First-principles data

According to DFT (PBEsol), a (110) slab of tetragonal NbFeZn2 (space group P4/mmm) (t_film = 3.9 Å) has a workfunction of 4.23 eV. According to PBE+D3(BJ), monoclinic SnPtS2Se2 (space group Pm) has an enthalpy of formation of -0.44 eV atom⁻¹. At the DFT (PBEsol) level, a (111)-cut slab of CeSn3 (thickness t ≈ 8 Å) shows a DOS within ~0.2 eV of E_F of 1.999 states/eV per atom. According to DFT (LDA), trigonal PtCu (space group P3m1) has an a-axis length of 2.677 angstrom and a c-axis length of 12.71 angstrom. At the DFT (PBE) level, monoclinic Al3P2As (space group Cm) shows a V/N of 21.8 Å^3/atom. At the DFT (PBEsol) level, a two-dimensional (2D) nanosheet of Si2CO2 shows a conduction band minimum below the vacuum level of 4.52 eV. At the PET-OMAD-S (machine-learned potential) level, rhombohedral CdSnSb2 (space group R3m) shows an elastic modulus C44 of 13.98 GPa, a ν_H of 0.346, a longitudinal sound velocity v_l (polycrystalline) of 3.234 km/s, a S-wave velocity of the polycrystalline material of 1.568 km/s and a Debye temperature from elastic constants of 161.5 K. According to PBE+D3(BJ), trigonal Ta2Se3S (space group P3m1) has an enthalpy of formation of -0.88 eV atom⁻¹. At the DFT (r2SCAN) level, monoclinic RuRh (space group C2/m) shows a shortest interatomic distance of 2.638 angstrom. At the PW91 level, monoclinic Ga2Al2Sb3As (space group Cm) (remark: doubtful: the gap is so narrow that the bands may be inverted) shows a hole effective mass (harmonic mean over directions) of 0.073 m₀. At the DFT (PBEsol) level, a neutral W vacancy in WMo2Si6 (space group C222) (36-atom cell, from the pure elements) shows a formation energy of 2.68 eV. According to rVV10, a two-dimensional (2D) nanosheet of orthorhombic WMoTe4 (space group Pmn21) (2L) has a workfunction of 4.58 eV.